Task: estimate the DFT-r2SCAN result for the (101̄0) Sc₄SnN₃ surface (P6₃/mmc).
Answer: electron work function 2.95 eV

Task: estimate the r2SCAN+U+rVV10 result for the (001) CrO₂ surface (Pnma).
Answer: electron work function 6.54 eV